{"compound": "gas-phase dissociative ionization e⁻ + BCl2(OiPr) → BCl2⁺ + OiPr + 2 e⁻", "method": "B2GP-PLYP-D3(BJ)//ωB97X-D3(BJ)", "remark": "not checked against measurements", "0 K thermochemical threshold energy [eV]": 13.21}
{"compound": "Si3N4(0001) (β phase) covered by NH2 at 6.0 per nm² and NH at 6.0 per nm²", "system": "etch step (*N)Si(OH)3 + HF(g) → *NH + SiF(OH)3(g) (HF breaking the last Si-N back bond; once the site has reacted with 2 H2O), periodic surface cell, 1.50 nm² in area", "method": "RPBE//r²SCAN+rVV10", "remark": "r2SCAN+rVV10 missed its lab check on barriers; a higher saddle may lie on the way; a lower path may exist", "energy barrier from the adsorbed state [eV]": 1.35, "ΔE_TS (relative to the separated reactants) [eV]": 0.77, "E_a,rev (from the adsorbed products) [eV]": 2.46}
{"compound": "aqueous conversion of [TiO(C2H3O2)(H2O)4]⁺ (pentagonal bipyramidal, singlet, ligand bound by 2 carboxyl O) to [TiO(C2H4O2)(OH)(H2O)3]⁺ (octahedral, singlet, ligand bound by 1 carboxyl O, protonated at carboxyl O)", "system": "balanced by liquid water; ligand, in any protonation state: acetate", "method": "ωB97M-V/SMD//B3LYP-D4 with 12 explicit outer waters and a learned potential's vibrations", "remark": "not checked against measurements; unsure by about 10 kJ/mol", "standard Gibbs free energy change at 25 °C [kJ mol⁻¹]": 25.0}
{"compound": "model structure 2 for Si3N4 capped with SiO2", "system": "mean line of the regular Si atoms inside the amorphous SiO2 in a stack", "method": "HSE06 ΔSCF", "remark": "one small model of the interface; the frozen core made Si's shifts 12% too large in test molecules; includes this model's interface dipole", "Si 2p BE shift (reference: mean peak position inside the amorphous Si3N4 film) [eV]": 1.93}
{"compound": "Al2Sc", "space_group": "Fd-3m", "system": "site-exchange disorder, S_LRO = 0.76, versus 1 for the ordered crystal and 0 for random site occupancy", "method": "DFT (PBEsol)", "d_min(Sc–Sc) [Å]": 2.68, "d_min(Sc–Al) [Å]": 2.68, "d_min(Al–Al) [Å]": 2.49}
{"compound": "a single F adatom on Al(111)", "method": "r²SCAN+rVV10", "d_min(adatom–Al) at the lowest-energy adsorption site [Å]": 1.69, "elevation above the unadsorbed surface's outermost atom at the energetically lowest site [Å]": 2.04, "absolute value of the Hirshfeld-projected spin moment on the adatom, most stable site [μB]": 0.00}
{"compound": "Al2O3 (amorphous, 7.2 OH/nm²) with the adsorbate from O-H* + Ru(PhEt)(Et-chd) → O-Ru(PhEt)(Et-chd·H)*", "system": "H2 adsorbed, 1.11 nm² of surface per supercell", "method": "ωB97M-V//r²SCAN+rVV10", "remark": "not checked against measurements; one patch of a glass that a learned potential made; the slab has a lower form", "energy change on adsorption of the intact molecule (negative if bound) [eV]": -0.13}
{"compound": "reaction intermediate for cleavage of the Zr–O bond in Zr(OH)3-OZr(OH)3 (ZrO2 cluster model) by HCl in aqueous solution", "system": "3 further explicit waters, etchant at 1 mol/L, its parts already together, a path on which the metal first binds the new group; at this point: with the bond whole and a new group other than water on the metal", "method": "B3LYP-D4/C-PCM", "Zr–O distance to the leaving group [Å]": 2.172, "Zr–Cl bond distance (new bond) [Å]": 2.599, "bond angle between the newly attached and departing groups [deg]": 81}
{"compound": "InGaZnO4", "space_group": "P2/m", "system": "Zn-Zn pair (Zn_Ga–Zn_Ga), Ga and Zn ordered in rows, charge -1, spin 1/2, about Cs symmetry, nucleus: In with 6 O at 2.16 to 2.21 Å, 3.28 Å from the atom with the most spin", "method": "r²SCAN on HSE06 geometries", "remark": "the isotropic part lacks core polarization", "indium-115 isotropic HFC constant [MHz]": -15.5, "¹¹⁵In dipolar hyperfine coupling T (A∥ = A_iso + 2T) [MHz]": -0.09}
{"compound": "clean Si(001)-2×1 with rebonded SB steps", "system": "reaction SiH2Cl2(g) → SiHCl2* + H* (dissociative adsorption) at two neighbouring rebonded atoms at a step's foot (bare Si and bare Si), 4.73 nm² cell", "method": "RPBE//r²SCAN+rVV10", "remark": "r2SCAN+rVV10 missed its lab check on barriers; the steps were kept buckled, though a level form with spins is lower in some methods", "energy barrier measured from the adsorbed state [eV]": 0.08, "energy of the transition state above the separated reactants [eV]": 0.24, "overall activation energy, largest rise from any state to a later one [eV]": 0.24}
{"compound": "F on O's site in a stack of orthorhombic Hf0.5Zr0.5O2 between W(001) electrodes with 6.0 more O per nm²", "system": "mixed Hf/W site (1 Hf, 2 W), 1.9 Å from the electrode's outermost plane at interface 2, 7.5×10¹³ cm⁻²", "method": "hybrid DFT (HSE06)", "remark": "one site in one model; only its sign was checked against measurements", "electron barrier shift (positive for an increase in effective work function) [eV]": -0.06}
{"compound": "Ag2ScAl", "space_group": "Fm-3m", "method": "DFT (r2SCAN)", "remark": "not checked against measurements", "electron-phonon coupling strength λ": 0.331, "transport electron-phonon coupling constant λ_tr": 0.359, "Allen-Dynes logarithmic average phonon frequency [meV]": 11.6}